First-principles data

[ωB97M-V//r²SCAN+rVV10] CF3 on the 2×1 reconstructed Si(100) surface terminated by one H per dimer atom, coverage 0.85 per nm², intact (remark: not checked against measurements; at best metastable, as a reacted form is lower in r2SCAN+rVV10; a bond of the surface opens): adsorption energy E_ads (negative = exothermic) = -0.97 eV
[HSE06 on r²SCAN geometries] amorphous Ga-Zn oxide (Ga:Zn = 2:1), O atom (neighbours Ga at 1.82 Å (which has 3 O), Ga at 1.90 Å (4 O), Ga at 1.96 Å (5 O); 2.89 Å from the defect) at an O vacancy (charge +1; the missing O was bonded to 2 Ga and 1 Zn; nearest metals Ga at 1.9 Å, Zn at 2.0 Å, Ga at 2.2 Å, Ga at 3.2 Å and Ga at 3.5 Å) (remark: not checked against measurements; a learned potential made the glass; this form is never the stable one in HSE06): ¹⁷O isotropic hfcc = -67.0 MHz, oxygen-17 principal hyperfine parameter A of smallest magnitude = -52.0 MHz, ¹⁷O hyperfine principal value (intermediate in magnitude) = -53.0 MHz, largest-magnitude principal component of the oxygen-17 hyperfine interaction = -96.0 MHz
[PBEsol on r²SCAN+rVV10 geometries] V_O point defect at the 180° DW on (100) in o-Hf0.5Zr0.5O2 (Pca2_1), with the tetragonal pattern kept and the polar layers in register, cations ordered in planes that alternate along c, charge +2, defect at (0.25, 0.75, 0.25) of the non-polar parent's cell, 3-fold O site, one defect per 51 Å² of wall (remark: not checked against measurements; the defect changes its form as the wall passes; a layer can be half reversed, so the wall's places are only nominal; the periodic cell distorts the wall's potential step; the wall slides freely from some places; the fixed cell favours places midway through a step; uncorrected for its images' field, which can attract the wall): trapping energy of the defect at the domain wall, positive if attractive = 0.701 eV
[r²SCAN on r²SCAN+rVV10 geometries] bare, unpassivated (100) TiN, intact adsorbed MeOH, coverage 0.86 per nm²: surface work function in the presence of the adsorbate = 2.29 eV
[GGA-PBEsol] perovskite CaTiO3 with 1 Sc for Ti and 1 Ta for Ti in 8 formula units, lowest arrangement found, stress-free, space group P1, pseudocubic axes a ≤ b ≤ c (remark: the same calculation in PBEsol on the r2SCAN+rVV10 structure missed its lab check): a-axis high-frequency permittivity ε_∞ = 5.74, bb component of the electronic dielectric tensor = 5.76, optical permittivity ε_∞ along c = 5.69
[CCSD(T)//ωB97X-D3(BJ)] gaseous CClBr, name: bromochloromethylene: vertical ionization energy = 9.76 eV, AIE = 9.03 eV
[r²SCAN] NiAl (Pm-3m), in uniaxial strain normal to (111), lateral lattice held (remark: not checked against measurements; in r2SCAN an instability sets in before the peak): ideal strength under uniaxial strain (first maximum of the true stress) = 29.8 GPa, critical engineering strain ε_c at peak tensile stress = 27 %, ideal strength σ_max normalised to the longitudinal elastic modulus = 0.084
[GGA-PBEsol] hydroxylated m-HfO2(-111) surface (OH coverage: 2.3 nm⁻² terminal, 2.3 nm⁻² bridging), band of the umbrella of CH3 bonded to C (one mode per cell) at the reacting site after the step OH* + EtSH → SEt* + H2O, 1.3 nm² cell (remark: such values missed their lab check in r2SCAN+rVV10; the product may have lower forms): harm. freq. = 1316 1/cm
[GGA-PBEsol] wurtzite AlN with Mg on 16.7% of the cation sites and Zr on 16.7% of the cation sites, (0001) film at +3% biaxial strain, one quasi-random Al32Mg8Zr8N48 cell (remark: not checked against measurements): unit-cell dimension a = 3.348 Å, cell length c = 4.828 Å
[HSE06 on r²SCAN geometries] amorphous oxide of In and Zn in the atomic ratio 1:2, O atom (neighbours Zn at 1.91 Å (which has 4 O), Zn at 1.95 Å (3 O), Zn at 1.97 Å (4 O), Zn at 2.11 Å (4 O); 2.5 Å from the defect) at an O vacancy holding two H (charge +1; as two H on metals; the missing O was bonded to 1 In and 3 Zn; nearest metals Zn at 1.7 Å, In at 1.9 Å, Zn at 2.2 Å, Zn at 2.7 Å and In at 3.2 Å) (remark: a learned potential made the glass; this form is never the stable one in HSE06): l = 0 component of the spin population in the atom's PAW augmentation sphere = 0.003 electrons, p-electron spin moment of the atom within its PAW sphere = 0.078 electrons
[PBEsol on r²SCAN+rVV10 geometries] a shorted capacitor of wurtzite AlN (0001) between Ta(110) electrodes, 8 cation planes thick, bcc Ta strained to fit the film, abrupt single-domain model (remark: the same calculation in HSE06 missed its lab check): φ_Bn at the interface where P points from the electrode into the film = 1.71 eV, φ_Bn at the interface where P points from the film into the electrode = 2.25 eV, hole Schottky barrier height with polarization pointing away from the interface = 2.53 eV, hole Schottky barrier height with polarization pointing toward the interface = 1.99 eV
[transition-state theory on optB88-vdW//r²SCAN+rVV10] amorphous Al2O3 surface bearing 7.2 OH groups per nm², reaction [C2H5O]* + Hf(NMe2)4 → NMe2* + [C2H5O]Hf(NMe2)3 (Hf(NMe2)4 = tetrakis(dimethylamido)hafnium) at a full inhibitor layer of ethanol (bound by EtOH + OH* → C2H5O* + H2O; 5.4 per nm²), less one molecule per cell,, 1.11 nm² cell, gas at 10 Pa (remark: not checked against measurements; from a constrained structure, not a true saddle; one patch of a glass that a learned potential made; the separated products may be too high; the slab has a lower form; with estimated vibrations): common logarithm of the net per-site reaction rate in s⁻¹ at 150 °C, competition from other reactions ignored = -7.3, common logarithm of the net per-site reaction rate in s⁻¹ at 250 °C, competition from other reactions ignored = -7.0, common logarithm of the net per-site reaction rate in s⁻¹ at 350 °C, competition from other reactions ignored = -6.7
[r²SCAN] InGaZnO4 in a low-density amorphous state at 5.53 g/cm³, O atom (bonded to 4 In; 3.43 Å from the defect) at interstitial H (charge +1; as a hydroxyl; nearest metals Zn at 2.5 Å, In at 2.6 Å, In at 2.6 Å, In at 2.7 Å and Ga at 2.9 Å) (remark: not checked against measurements; a learned potential made the glass; without the cell's charged background, about 0.2 eV higher per unit of positive charge; with the core hole its sign may differ): O 1s binding energy shift in the initial-state approximation, relative to the O mean in the pristine film = -0.03 eV, ΔE_B(O 1s, initial state) with respect to the same site in the defect-free cell = 0.04 eV
[RPBE + transition-state theory with r²SCAN vibrations] TiSi2 (Fddd), stoichiometric crystal, with a the shortest axis and c the longest (remark: the same calculation in r2SCAN missed its lab check on diffusion in compounds; leaves out a mechanism that could be faster; a lower path may exist): diffusion activation energy Q in the c direction at 300 °C for net transport of entire formula units (not tracer diffusion) = 4.72 eV, log10 of the mass-transport (not tracer) diffusion coefficient of whole formula units in cm²/s at 100 °C along the c axis = -61.9, log10 of the mass-transport (not tracer) diffusion coefficient of whole formula units in cm²/s at 300 °C along the c axis = -39.7, log10 of the mass-transport (not tracer) diffusion coefficient of whole formula units in cm²/s at 400 °C along the c axis = -33.6
[scalar-relativistic CCSD(T)] He–Kr pair (neutral atoms, isolated), lowest electronic state found, head-on collision, by centre-of-mass energy (remark: the same calculation in r2SCAN missed its lab check on noble gases' repulsion below 80 eV): internuclear separation at closest approach for E = 1 eV = 1.989 Å, internuclear separation at closest approach for E = 3 eV = 1.677 Å, internuclear separation at closest approach for E = 10 eV = 1.309 Å, internuclear separation at closest approach for E = 100 eV = 0.631 Å, internuclear separation at closest approach for E = 300 eV = 0.420 Å, internuclear separation at closest approach for E = 1000 eV = 0.2413 Å
[harmonic transition-state theory on RPBE//rev-vdW-DF2] surface reaction C2H2_ads → CHC_ads + H_ads on Ti5Si3(0001), Si/Ti termination (remark: its magnetic state may differ from rev-vdW-DF2's; the program warned about an electronic state; the barrier may be too low, as DFT didn't follow the whole path): base-10 logarithm of the forward reaction rate constant in s⁻¹ at 200 °C = 2.4, base-10 logarithm of the forward reaction rate constant in s⁻¹ at 300 °C = 4.3, base-10 logarithm of the forward reaction rate constant in s⁻¹ at 400 °C = 5.7, 300 °C reverse rate constant per site at unit coverages, log10(k/s⁻¹) = -1.0
[GGA-PBEsol] L21 Ni2TiGa, r2SCAN structure (remark: the lattice has imaginary phonons at 295 K in one or more functionals): average Fermi velocity = 2.99 ×10⁵ m/s
[ωB97M-V//ωB97X-D3(BJ)] gaseous BMe(NHMe), name: methyl(methylamido)boron (remark: not checked against measurements): adiabatic electron affinity EA_ad = 0.08 eV
[r²SCAN] an extra Re atom in amorphous Ta36Si14N50, relaxed from the largest voids, mean over sites (remark: a learned potential made the glass): electrons lost by Re at its resting site (Bader analysis) = 0.04 e, volume enclosed by the zero-flux surfaces around Re at its equilibrium site = 17.1 Å^3, atomic magnetic moment of Re at a local energy minimum = 0.0 μB, nearest-neighbor distance of Re in the relaxed structure = 2.06 Å
[r²SCAN on HSE06 geometries] α-quartz SiO2 (P3_221), germanium-carbon pair (Ge_Si–C_Si), charge +1, spin 1/2, about C1 symmetry, nucleus: Si with 4 O at 1.61 to 1.62 Å, 3.49 Å from the atom with the most spin: Voronoi spin population of the atom = 0.000 electrons
[PBE0-D3(BJ)] gas-phase reaction Ni(CO)3(CNMe) → Ni(CO)3 + CNMe, CNMe: methyl isocyanide: R(Ni-C_LG) in the reactant, LG = leaving group = 1.855 Å, overall Wiberg-Mayer bond order between the leaving ligand and the rest of the complex = 0.46, inverse compliance constant of the breaking bond = 187 N/m, atoms-in-molecules (AIM) charge on the leaving ligand in the reactant = 0.01 e, vertical bond dissociation energy, electronic energy only = 170 kJ/mol
[rev-vdW-DF2] decomposition AlCl2F* → AlClF* + Cl* over Al-terminated γ-TiAl(110) (remark: this method missed its lab check): activation energy (E_a) relative to the adsorbed reactant state = 0.32 eV, apparent activation energy relative to the gas-phase reactant = -1.79 eV
[RPBE ΔSCF on r²SCAN+rVV10 geometries] Mo(110) with half a monolayer of O adsorbed at three-fold hollows in a (2×1) pattern, C atom (in C2H5; bonded to 3 H and C) of reacted AlEt3 (split into C4H10Al (on O) and C2H5 (on Mo)), coverage 0.89 per nm² (remark: its lab check passed, but had no case like this; other products may be lower): carbon 1s electron binding energy below the Fermi level after calibration against a single experimental peak = 284.22 eV
[PBE0-D3(BJ)] gaseous ZnH(OMe): Zn-H bond length (central atom to ligand) = 1.495 Å, Zn-O bond length (central atom to ligand) = 1.759 Å, intrinsic atomic orbital charge on the central Zn = 1.20 e, q(Zn) of the central atom from Bader analysis = 0.94 e
[r²SCAN+rVV10] organosilicate glass (SiCOH) with CH2 as a quarter of its bridges (modelled as Si32C16O48H32), reaction Si-O + HCl → Si-Cl + H-O of one molecule with one Si-O bond, at one 1.63 Å bond picked for a low product, with the attacked Si bonded to 3 O and 1 C, and the leaving O to 2 Si at an angle of 148° to the bond, before the molecule comes (remark: the glass is a bond-switching model): Bader atomic charge Q of the attacked silicon centre = 3.15 e, leaving O Bader charge = -1.65 e
[r²SCAN+rVV10//rev-vdW-DF2] reaction Ru(hfac)* → Ru(CF3C(O)CC(CF3)O)* + H* on Ru(0001), hfac: hexafluoroacetylacetonate (remark: this method puts whole depositions too far uphill): reaction energy for separately adsorbed reactants and products = -0.18 eV
[ωB97M-V/SMD//B3LYP-D4 with no outer waters] aqueous conversion of [Ti(C2O4)(OH)2(H2O)2] (distorted octahedral, singlet, ligand bound by 2 carboxyl O) to [TiO(C2O4)(H2O)4] (pentagonal bipyramidal, singlet, ligand bound by 2 carboxyl O), balanced by liquid water; ligand, in any protonation state: oxalate (remark: not checked against measurements): standard Gibbs energy difference (products − reactants) at 25 °C = 24.8 kJ/mol
[r²SCAN+rVV10] ZrO2:La (Pca2₁, La on 6.25% of cation sites, 1.56% of O sites vacant for charge balance), dopants filling adjacent (010) cation planes in turn, stress-free, Zr30La2O63 cell (remark: not checked against measurements): Hill-averaged bulk modulus = 196 GPa, Hill shear modulus, G_H = 98 GPa
[ωB97M-V/SMD//B3LYP-D4] solution-phase oxidation by HO2⁻ of the Si–Ge linkage in SiHF2–GeH3 (a cluster mimicking SiGe, with water as solvent), 3 further explicit waters, etchant at 1 mol/L, multistep oxidation (remark: this method missed its lab check): complexation free energy at 25 °C (reactant complex minus separated reactants) = 20.0 kJ/mol, ΔG(separated reactants → intermediate adduct) at 25 °C = -51.6 kJ/mol, Gibbs free energy of TS2 (Ge–O bond formation, Si–Ge and O–O bond cleavage, H transfer) relative to the separated reactants at 25 °C = -12.8 kJ/mol, G(product complex) − G(separated reactants) at 25 °C = -520.3 kJ/mol
[r²SCAN+rVV10] originally unterminated anatase TiO2(101) in which 1.7 oxygen atoms per nm² have each been exchanged for 2 chlorine, 1.16 nm² cell: valence band maximum of the slab relative to vacuum = -8.28 eV, E_CBM − E_vac of the slab = -5.80 eV
[r²SCAN] amorphous indium gallium zinc oxide with an atomic ratio of In:Ga:Zn = 10:1:1, O atom (bonded to 4 In; 3.03 Å from the defect) at an O vacancy holding one H (charge -1; as H on metal; the missing O was bonded to 3 In; nearest metals Ga at 1.6 Å, In at 2.1 Å, In at 2.1 Å, In at 2.2 Å and In at 3.9 Å) (remark: not checked against measurements; a learned potential made the glass; it may ionize in a larger cell; metals trap two of the electrons, and in HSE06 such forms are almost never as stable as charge +1; without the cell's charged background, about 0.2 eV higher per unit of positive charge; with the core hole its sign may differ): O 1s binding energy shift in the initial-state approximation, relative to the O mean in the pristine film = 0.09 eV, ΔE_B(O 1s, initial state) with respect to the same site in the defect-free cell = 0.14 eV
[HSE06-D3(BJ)//r²SCAN+rVV10] hydroxylated monoclinic ZrO2(-111) with 4.5 bridging OH nm⁻², reaction [C5H13O2Si]* + HfCl4 → Cl* + [C5H13O2Si]HfCl3* at a full inhibitor layer of trimethoxy(propyl)silane (bound by Si(nPr)(OMe)3 + H* → SiC5H13O2* + CH4O; 2.3 per nm²), 1.33 nm² cell (remark: not checked against measurements; from a constrained structure, not a true saddle; the constraint may raise the top): transition-state level, with the zero of energy at the separated reactants = 0.49 eV, activation barrier from the adsorbed state = 1.05 eV